First-principles data

- cubic CuCl(110)/tetragonal ZnGeP2(110) heterointerface: r²SCAN+rVV10 (remark: this method missed its lab check) valence band offset of CuCl with respect to ZnGeP2 0.50 eV, conduction band offset of CuCl with respect to ZnGeP2 0.00 eV
- cubic AlP(110)/cubic AlAs(110) heterointerface: r²SCAN+rVV10 valence band offset of AlP with respect to AlAs -0.67 eV
- cubic BaTe(100)/hexagonal CdSe(10-10) heterointerface: r²SCAN+rVV10 with HSE06 band edges valence band offset of BaTe with respect to CdSe 0.48 eV, conduction band offset of BaTe with respect to CdSe 1.06 eV
- Amm2 BaTiO3(010) on R-3m KBiS2(10-14): r²SCAN+rVV10 with HSE06 band edges valence band offset of BaTiO3 with respect to KBiS2 -1.78 eV
- tetragonal AlInAs2(112) [zincblende (110)]/cubic CdSe(110) heterointerface, coincidence cell 2: HSE06 (remark: not checked against measurements) valence band offset of AlInAs2 with respect to CdSe 0.66 eV, conduction band offset of AlInAs2 with respect to CdSe 0.69 eV
- cubic InSb(110)/tetragonal Si3Ge(112) [diamond structure (110)] heterointerface: r²SCAN+rVV10 with HSE06 band edges valence band offset of InSb with respect to Si3Ge 0.11 eV, conduction band offset of InSb with respect to Si3Ge -0.62 eV
- Fm-3m ZrO2(110) on Cmcm MgTi2O5(001): r²SCAN+rVV10 with HSE06 band edges valence band offset of ZrO2 with respect to MgTi2O5 0.51 eV, conduction band offset of ZrO2 with respect to MgTi2O5 1.05 eV
- trirutile MgSb2O6(100)/tetragonal SnO2(100) heterointerface: r²SCAN+rVV10 with HSE06 band edges valence band offset of MgSb2O6 with respect to SnO2 -0.12 eV, conduction band offset of MgSb2O6 with respect to SnO2 0.30 eV
- rhombohedral Ga7Te10(01-12)/tetragonal LaOF(100) heterointerface: r²SCAN+rVV10 with HSE06 band edges valence band offset of Ga7Te10 with respect to LaOF 2.17 eV, conduction band offset of Ga7Te10 with respect to LaOF -2.74 eV
- tetragonal La2Pd2O5(110)/hexagonal WS2(0001) heterointerface: r²SCAN+rVV10 with HSE06 band edges valence band offset of La2Pd2O5 with respect to WS2 -0.26 eV, conduction band offset of La2Pd2O5 with respect to WS2 1.09 eV
- Immm LiC(101) on R-3m YOF(0001): r²SCAN+rVV10 with HSE06 band edges valence band offset of LiC with respect to YOF 1.36 eV, conduction band offset of LiC with respect to YOF -0.66 eV
- F-43m CdTe(100) on C2/c Y2SiO5(10-1): r²SCAN+rVV10 with HSE06 band edges valence band offset of CdTe with respect to Y2SiO5 3.10 eV, conduction band offset of CdTe with respect to Y2SiO5 -2.17 eV